First-principles data

1. bare Ru(0001) versus methylated amorphous SiO2 (a model of SiOCH), with 2.8 Si-CH3 and 1.4 OH per nm², initial uptake of bis(ethylcyclopentadienyl)ruthenium after the inhibitor thiophene (100 Pa; a full layer wherever it stays), precursor at 10 Pa: transition-state theory on rev-vdW-DF2//r²SCAN+rVV10 (no better than guessing on published processes) (remark: this method missed its lab check on sticking probabilities; first steps on ideal surfaces, not a film's selectivity; one patch of a glass that a learned potential made; the slab may have a lower form; this approach missed its lab check on selectivity; uptake on Ru(0001) is rough; uptake on SiOCH may be too high) base-10 logarithm of the uptake rate on Ru(0001) relative to SiOCH at 250 °C 12.5, base-10 logarithm of the uptake rate on Ru(0001) relative to SiOCH at 350 °C 9.8